| formula | space group | theory | ionization potential (IP) [eV] |
|---|---|---|---|
| CuSbTeSe (001) surface | Pnma | r2SCAN+rVV10 | 4.97 |
| NaAlSb4 (001) surface | Pnma | r2SCAN+rVV10 | 4.45 |
| GaGeCN (11-20) surface | R3m | r2SCAN meta-GGA | 5.39 |
| ZnIn2HfN4 (110) surface | Pmn2_1 | r2SCAN+rVV10 | 5.63 |
| SnBrF (001) surface | P2_12_12_1 | r2SCAN meta-GGA | 6.59 |
| SbAsSe3 (100) surface | C2 | r2SCAN+rVV10 | 5.44 |
| ZnBe3Te4 (104) surface | I2_12_12_1 | r2SCAN meta-GGA | 5.50 |
| Li2BeSiO4 (010) surface | P2_1/c | r2SCAN meta-GGA | 6.56 |
| CdBeTe2 (102) surface | I-42d | r2SCAN+rVV10 | 5.55 |
| LaLu(BO3)2 (100) surface | P-1 | r2SCAN meta-GGA | 6.12 |
| AlTaO4 (100) surface | I4_1md | r2SCAN meta-GGA | 7.99 |
| MgTiAs2O6 (11-20) surface | P3m1 | r2SCAN meta-GGA | 6.55 |
| Ag3SbTe4 (001) surface | I-42m | r2SCAN meta-GGA | 5.13 |
| Bi3NbO7 (110) surface | P-1 | r2SCAN meta-GGA | 4.90 |
| HfTaO3N (010) surface | Amm2 | r2SCAN meta-GGA | 7.26 |
| TlAuS (010) surface | Pmma | r2SCAN meta-GGA | 4.41 |